DFT results

bilayer of a-Al2O3 on top of a-InGaZn4O7, Zn atom (bonded to 3 O at 1.97 to 2.11 Å and 1 N at 2.05 Å; bonded to the added N; 0.4 Å into the amorphous InGaZn4O7 from the interface) at an O vacancy with 2 N in place of 2 O beside it (charge +3; spin moment 1 μB; 0.8 Å into the amorphous Al2O3 from the interface) in a stack by hybrid DFT (HSE06) (remark: one small model of the interface; includes a wider rearrangement of the stack; atoms move off their sites) => intrinsic-atomic-orbital (IAO) charge of Zn (ground state) 1.48 e
bilayer of a-Al2O3 on top of a-InGaZnO4, Zn atom (bonded to 3 O at 1.99 to 2.10 Å and 1 Ga at 2.46 Å; 1.8 Å from the defect's centre; 3.9 Å into the amorphous InGaZnO4 from the interface) at an O vacancy (charge 0; 3.9 Å into the amorphous InGaZnO4 from the interface) in a stack by hybrid DFT (HSE06) (remark: one small model of the interface; includes a wider rearrangement of the stack) => intrinsic-atomic-orbital (IAO) charge of Zn (ground state) 1.41 e